With r2SCAN, we obtain for a Cu2FeS3(010) slab (Pnma) (slab: large) a r²SCAN adsorption energy of COOH of -0.62 eV, a r²SCAN adsorption energy of HCOO of -0.20 eV and a r2SCAN adsorption energy difference (COOH minus HCOO) of -0.42 eV. With r2SCAN, we obtain for the (02-21) surface of Sr4Ag7Se8 (P3m1) (slab: large) a r²SCAN adsorption energy of COOH of -1.15 eV, a r²SCAN adsorption energy of HCOO of -1.05 eV and a r2SCAN adsorption energy difference (COOH minus HCOO) of -0.1 eV. With r2SCAN, we obtain for a NiPSe(100) slab (P213) (slab: large) a r²SCAN adsorption energy of COOH of -0.74 eV, a r²SCAN adsorption energy of HCOO of -0.93 eV and a r2SCAN adsorption energy difference (COOH minus HCOO) of 0.18 eV. With r2SCAN, we obtain for the (100) surface of AgPSe (Pnma) a r²SCAN adsorption energy of COOH of 0.20 eV, a r²SCAN adsorption energy of HCOO of -0.30 eV and a r2SCAN adsorption energy difference (COOH minus HCOO) of 0.5 eV.